Simulation summary

compound; symmetry; case; functional; result
Sr2CuO4 (strontium copper oxide); -; (001) film, around 12 Å in thickness, indices relative to the ordered structure's axes, outermost Sr exchanged for Pb; DFT (r2SCAN); work function 5.1 eV
LaIn3; Pm-3m; -; DFT (PBE); cell volume per atom 28 Å3/atom
1T-SnSe2; P-3m1; sheet, 1 layer; PBE+D3(BJ); ionization potential 6.0 eV
Ti-Ta-Mo compound TiTaMo2; Imm2; (010)-oriented surface, d_slab = 6.7 Å; DFT (PBEsol); calculated band gap 0.0 eV